Calculated properties

rock-salt TiN(001) surface in #225, 8.4 Å film by PBE (remark: doubtful: it includes the strain energy of another functional's geometry) -> E_surf 1.23 J/m2
MoRuNi in C2/m, (001) surface, 18.0 Å film by PBEsol -> E_surf 3.25 J/m2
hcp Cu in P63/mmc, (11-20) surface, 3.8 Å film by PBEsol (remark: doubtful: it includes the strain energy of another functional's geometry) -> E_surf 2.19 J/m2; vs measured: Cu (Fm-3m): mean surface energy = 1.7 J/m² (approximate, solid-vapour)
Cu₂NiSn(001) surface in #63, 8.7 Å film by PBE -> E_surf 0.98 J/m2
BaSrZnAs₂(11-20) surface in #156, 4.4 Å film by PBEsol -> E_surf 0.58 J/m2
Mo in Im-3m, (311) surface, 6.6 Å film by PET-OMat-S (machine-learned potential) -> E_surf 3.05 J/m2; vs measured: Mo (bcc, Im-3m): mean surface energy = 2.2 J/m²
quartz (SiO₂) in #154, (0001) surface plane, 9.2 Å film by rigid-ion Morse (force field) -> E_surf 2.58 J/m2; vs measured: SiO2 (quartz, P3121): mean surface energy = 0.78 J/m² (powder)
Pb₂SeTe(11-20) surface in #166, 9.0 Å film by LDA (remark: doubtful: it includes the strain energy of another functional's geometry) -> E_surf 0.48 J/m2
wurtzite CdTe(10-10) surface in #186, 15.7 Å film by LDA -> E_surf 0.32 J/m2
Ta₂VC₃(010) surface in #15, 9.3 Å film by PBE (remark: doubtful: it includes the strain energy of another functional's geometry) -> E_surf 3.11 J/m2
carobbiite (KF), (110) surface plane, 20.6 Å film by PBE+D3(BJ) (remark: doubtful: it includes the strain energy of another functional's geometry) -> E_surf 0.57 J/m2
wurtzite BeSe(11-20) surface in #186, 14.6 Å film by PBE -> E_surf 0.43 J/m2